| Compound | Case | Method | Remark | Result |
|---|---|---|---|---|
| cleavage of surface-bound AlCl into adsorbed Al and Cl atoms on the Al-terminated (10-11) facet of Ni<sub>2</sub>Al<sub>3</sub> | - | r²SCAN+rVV10//rev-vdW-DF2 | this method puts whole depositions too far uphill | surface reaction energy ΔE, each adsorbate in its own cell -0.34 eV |
| SiH<sub>3</sub>-elimination step cyclo[C(CH<sub>3</sub>)(SiH<sub>3</sub>)CHCHCHCH]* → (MeCp)* + SiH<sub>3</sub>* on an Si-terminated HfSi(210) slab (cell axes ordered b < c < a) | - | RPBE//rev-vdW-DF2 | not checked against measurements | surface reaction energy ΔE, each adsorbate in its own cell -0.74 eV |
| reaction Ti(N(CH3)2)4* → Ti(N(CH3)2)3* + N(CH3)2* on Si/Ti-terminated C54-TiSi2(131) (axes a < b < c) | - | rev-vdW-DF2 | this method puts whole depositions too far uphill | surface reaction energy ΔE, each adsorbate in its own cell -1.56 eV |
| the reaction AlH(CH3)2I* + Cu* → AlH(CH3)I* + Cu(CH3)* on Al/Cu-terminated η2-CuAl(001) (axes b < c < a) | - | RPBE//rev-vdW-DF2 | this method puts whole depositions too far uphill | surface reaction energy ΔE, each adsorbate in its own cell -0.41 eV |
| reaction Si<sub>2</sub>H<sub>6</sub>* + F* → SiH<sub>3</sub>SiH<sub>2</sub>* + HF* on Mo(321) precovered with 10.8 F per nm² | 1.11 nm² cell | r²SCAN+rVV10//rev-vdW-DF2 | not checked against measurements; an adsorbate has partly split; an adsorbed state may be short-lived; it may split as it lands | surface reaction energy ΔE, each adsorbate in its own cell 1.00 eV |
| amorphous SiO<sub>2</sub> with a surface OH concentration of 4.1 per nm² | reaction O-H* + O-SnBr3* → (O)2SnBr2* + HBr (later ligand exchange; following O-H* + SnBr4 → O-SnBr3* + HBr; the grafted Sn is bonded to one O of the surface), 1.45 nm² cell | ωB97M-V//r²SCAN+rVV10 with a CCSD(T) cluster correction | not checked against measurements; one patch of a glass that a learned potential made | energy of reaction to the separated products 1.20 eV; reaction energy ΔE before by-product desorption, products adsorbed 0.83 eV; energy cost of desorbing the gaseous product from the surface 0.37 eV |
| reaction Al(acac)Cl* → Al(acac)* + Cl* on Al/Cu-terminated θ-CuAl2(101) | acac: acetylacetonate | RPBE//rev-vdW-DF2 | this method puts whole depositions too far uphill | surface reaction energy ΔE, each adsorbate in its own cell 0.46 eV |
| reaction ZrCpCl3* → ZrCl3* + (Cp)* on Si-terminated ZrSi2(021) (axes c < a < b) | - | optB88-vdW//rev-vdW-DF2 | this method puts whole depositions too far uphill | surface reaction energy ΔE, each adsorbate in its own cell 0.13 eV |
| amorphous GeSe2 | reaction Ge-Se + H2S → Ge-SH + H-Se of one molecule with one Ge-Se bond, at one 2.44 Å bond picked for a low transition state, with the attacked Ge bonded to 2 Se, and the leaving Se to 2 Ge at an angle of 94° to the bond | PBE0-D3(BJ) on r²SCAN+rVV10 geometries | the same calculation in r2SCAN+rVV10 missed its lab check on reaction energies; a learned potential made the glass; the attacked bond doesn't fully break | reaction energy ΔE referenced to the isolated molecule and the bare glass, negative if favorable 0.13 eV |
| reaction Ru(acac)2(CO)2* → Ru(acac)(CO)2* + acac* on Ru(10-11) | acac: acetylacetonate | r²SCAN+rVV10//rev-vdW-DF2 | this method puts whole depositions too far uphill | surface reaction energy ΔE, each adsorbate in its own cell -1.23 eV |
| conversion of surface-bound Al(CH<sub>3</sub>)<sub>3</sub>Cl and NiCl into surface-bound Al(CH<sub>3</sub>)<sub>2</sub>Cl and Ni(CH<sub>3</sub>)Cl on Ni(111) | - | rev-vdW-DF2 | this method puts whole depositions too far uphill; a bond is so stretched that an adsorbate may be little more than its pieces; a pose with a barely broken bond is lower | surface reaction energy ΔE, each adsorbate in its own cell -0.47 eV |
| amorphous Si3N4 with 4.3 NH2 and 4.3 NH per nm² | etch step (*N)2SiF2 + HF(g) → (*N)SiF3 + *NH (HF breaking the Si-N back bond, with a neighbouring group of the surface as the proton's relay; once the site has reacted with 1 HF), at the Si that starts bonded to F at 1.59, F at 1.61, N at 1.73 and N at 1.75 Å, whose 1.73 Å bond breaks, 1.16 nm² cell | rev-vdW-DF2//r²SCAN+rVV10 | not checked against measurements; one patch of a glass that a learned potential made; one site of one small amorphous model; other bonds change too; the surface is metastable, as it has a lower form | energy of reaction from isolated reactants to product at the most favorable site sampled -1.27 eV |